First-principles data

At the EAM (force field) level, intermetallic NiFe in R-3m shows a ΔE (vs. P4mm phase) of -10.30 meV/atom.
According to PBE, cubic lead titanate (initialized in Pm-3m symmetry) has a ΔE (vs. P4mm phase) of 43.86 meV/atom.
According to PBE, rhombohedral barium titanate has a ΔE (vs. P4mm phase) of -2.83 meV/atom.